DFT results

the reaction Mo(PF2)2(PF3)3* → Mo(PF2)(PF3)3* + PF2* on Mo(110) | harmonic transition-state theory on rev-vdW-DF2 (remark: this method missed its lab check on barriers; the path may not begin at the reactant's pose) | base-10 logarithm of the per-site reverse rate constant in s⁻¹ at 300 °C and unit coverages 7.9
reaction Ti(C2H5)CpCl2* + H* → TiCpCl2* + C2H6* on Al-terminated Al3Ti(110) | harmonic transition-state theory on RPBE//rev-vdW-DF2 (remark: the barrier may be far too high, as the path may not begin at the reactant's lowest pose; the path may not begin at the reactant's pose) | base-10 logarithm of the per-site reverse rate constant in s⁻¹ at 300 °C and unit coverages -10.2
*CO2 → *CO + *O on the Al/Rh-terminated RhAl(110) facet | harmonic transition-state theory on RPBE//rev-vdW-DF2 | base-10 logarithm of the per-site reverse rate constant in s⁻¹ at 300 °C and unit coverages -1.8 | log10 of the probability of reaction per surface impingement from the gas at 300 °C -8.9
reaction of adsorbed H2O with adsorbed O to form 2 adsorbed OH on silicon-terminated Mo3Si(110) | harmonic transition-state theory on rev-vdW-DF2 (remark: this method missed its lab check on barriers) | base-10 logarithm of the per-site reverse rate constant in s⁻¹ at 300 °C and unit coverages 9.1
the reaction Mo((CH3)3CN)(NH3)* → Mo((CH3)3CNH)(NH2)* on Mo/N-terminated β-Mo2N(001) | harmonic transition-state theory on RPBE//rev-vdW-DF2 (remark: the program warned about an electronic state) | log10(k_rev/s⁻¹) at 300 °C -4.0
CHCHC* → CHC* + CH* on Si-terminated tetragonal MoSi2(112) | harmonic transition-state theory on RPBE//rev-vdW-DF2 (remark: the surface itself rearranges; a much lower path may exist) | base-10 logarithm of the per-site reverse rate constant in s⁻¹ at 300 °C and unit coverages -7.6
Si3H8* + Br* -> SiH3SiH2SiH2* + HBr* step on the Si-terminated Mo5Si3(110) slab | harmonic transition-state theory on rev-vdW-DF2 (remark: this method missed its lab check on barriers; a bond is so stretched that an adsorbate may be little more than its pieces; only an estimate, as no saddle converged; a reactant or product has no intact minimum) | base-10 logarithm of the per-site reverse rate constant in s⁻¹ at 300 °C and unit coverages 13.1
surface reaction ScI3* + AlCl2* ⟶ AlCl2I* + ScI2* on the Al/Sc-terminated Al3Sc(111) slab | harmonic transition-state theory on optB88-vdW//rev-vdW-DF2 (remark: the same calculation in rev-vdW-DF2 missed its lab check on barriers; the barrier may be too low, as DFT didn't follow the whole path) | base-10 logarithm of the per-site reverse rate constant in s⁻¹ at 300 °C and unit coverages 13.1